DFT results

Task: estimate the rev-vdW-DF2//r2SCAN+rVV10 result for the reaction O-H* + Hf(MeCp)2Me(OMe) → O-Hf(MeCp)2(OMe)* + CH4 (Hf(MeCp)2Me(OMe) = methoxo(methyl)bis(methylcyclopentadienyl)hafnium) at a full inhibitor layer of (dimethylamino)trimethylsilane (bound by SiMe3(NMe2) + H* → SiC3H9* + C2H7N; 2.8 per nm²), less one molecule per cell, on amorphous SiO2 with 4.1 OH per nm² (1.45 nm² cell) (remark: not checked against measurements; one patch of a glass that a learned potential made; the slab has a lower form).
Answer: transition-state energy relative to the separated reactants 0.56 eV, activation energy from the adsorbed state 1.42 eV, shift of the transition-state energy by the inhibitor, inhibited less uninhibited surface, each at its best site 1.28 eV, energy of the adsorbed products relative to the separated reactants -1.59 eV and energy of the separated products relative to the separated reactants -1.47 eV

Q: What does optB88-vdW//r2SCAN+rVV10 give for the reaction O-H* + Ru(EtCp)2 → O-Ru(EtCp)* + EtCpH (Ru(EtCp)2 = bis(ethylcyclopentadienyl)ruthenium) at a full inhibitor layer of butanethiol (bound by BuSH + OH* → C4H9S* + H2O; 2.7 per nm²), less one molecule per cell, on amorphous TiO₂ with 4.1 OH per 100 Å² of surface (1.46 nm² cell) (remark: not checked against measurements; one patch of a glass that a learned potential made)?
A: The transition-state energy relative to the separated reactants is 0.87 eV, the activation energy from the adsorbed state is 1.96 eV, the shift of the transition-state energy by the inhibitor, inhibited less uninhibited surface, each at its best site is 0.84 eV, the energy of the adsorbed products relative to the separated reactants is -0.69 eV and the energy of the separated products relative to the separated reactants is 0.99 eV.

Q: What does optB88-vdW//r2SCAN+rVV10 give for the reaction SiH(NMe2)3 → Si(NMe2)3* + H* (SiH(NMe2)3 = tris(dimethylamino)silane) at a full inhibitor layer of aniline (bound by aniline → C6H6N* + ½ H2; 1.9 per nm²) on bare Ru(0001) slab (1.57 nm² cell) (remark: not checked against measurements; from a constrained structure, not a true saddle)?
A: The transition-state energy relative to the separated reactants is -0.54 eV and the activation energy from the adsorbed state is 0.52 eV.

Task: estimate the HSE06-D3(BJ)//r2SCAN+rVV10 result for the reaction [C4H7O2]* + MoCl5 → Cl* + [C4H7O2]MoCl4 at a full inhibitor layer of butanoic acid (bound by nPrCOOH + NH2* → C4H7O2* + NH3; 4.3 per nm²) on amorphous Si3N4 with 4.3 NH2 and 4.3 NH per nm² (1.16 nm² cell) (remark: not checked against measurements; a structure isn't fully relaxed; from a constrained structure, not a true saddle; its edge-sharing tetrahedra may be unusually reactive; one patch of a glass that a learned potential made; other bonds change too; the slab has a lower form).
Answer: transition-state energy relative to the separated reactants 3.70 eV

Q: What does HSE06-D3(BJ)//r2SCAN+rVV10 give for the reaction O-H* + AlMe2(OiPr) → O-AlMe2* + iPrOH (AlMe2(OiPr) = isopropoxodimethylaluminium) at a full inhibitor layer of (dimethylamino)trimethylsilane (bound by SiMe3(NMe2) + H* → SiC3H9* + C2H7N; 2.7 per nm²), less one molecule per cell, on amorphous Al2O3 with 7.2 OH per nm² (1.11 nm² cell) (remark: not checked against measurements; one patch of a glass that a learned potential made; the slab has a lower form)?
A: The transition-state energy relative to the separated reactants is -2.36 eV, the activation energy from the adsorbed state is 0.05 eV, the shift of the transition-state energy by the inhibitor, inhibited less uninhibited surface, each at its best site is 0.05 eV, the energy of the adsorbed products relative to the separated reactants is -2.40 eV and the energy of the separated products relative to the separated reactants is -1.72 eV.

Task: estimate the rev-vdW-DF2//r2SCAN+rVV10 result for the reaction Ru(tmm)(CO)3 → Ru(tmm)(CO)2* + CO* (Ru(tmm)(CO)3 = tricarbonyl(trimethylenemethane)ruthenium) at a full inhibitor layer of butyltrihydroxysilane (bound by Si(nBu)(OH)3 → SiC4H11O3* + ½ H2; 5.6 per nm²), less one molecule per cell, on clean TiN(100) (1.78 nm² cell) (remark: not checked against measurements; from a constrained structure, not a true saddle).
Answer: transition-state energy relative to the separated reactants 6.81 eV, activation energy from the adsorbed state 7.36 eV and shift of the transition-state energy by the inhibitor, inhibited less uninhibited surface, each at its best site 7.11 eV

Q: What does optB88-vdW//r2SCAN+rVV10 give for the reaction MoCl5 → MoCl4* + Cl* at a full inhibitor layer of aniline (bound by aniline + OH* → C6H6N* + H2O; 4.2 per nm²), less one molecule per cell, on amorphous HfO₂ with 6.7 OH per 100 Å² of surface (1.19 nm² cell) (remark: not checked against measurements; from a constrained structure, not a true saddle; one patch of a glass that a learned potential made)?
A: The transition-state energy relative to the separated reactants is -0.99 eV, the activation energy from the adsorbed state is 0.60 eV and the shift of the transition-state energy by the inhibitor, inhibited less uninhibited surface, each at its best site is 1.38 eV.

Task: estimate the rev-vdW-DF2//r2SCAN+rVV10 result for the reaction Hf(NMe2)4 → C8H23HfN4* + H* (by C-H scission; Hf(NMe2)4 = tetrakis(dimethylamido)hafnium) at a full inhibitor layer of ethanethiol (bound by EtSH → C2H5S* + ½ H2; 6.1 per nm²), less one molecule per cell, on bare W(110) slab (1.48 nm² cell) (remark: not checked against measurements; the inhibitors move aside, over an unknown barrier).
Answer: transition-state energy relative to the separated reactants 0.61 eV, activation energy from the adsorbed state 1.08 eV, shift of the transition-state energy by the inhibitor, inhibited less uninhibited surface, each at its best site 3.65 eV and energy of the adsorbed products relative to the separated reactants -0.35 eV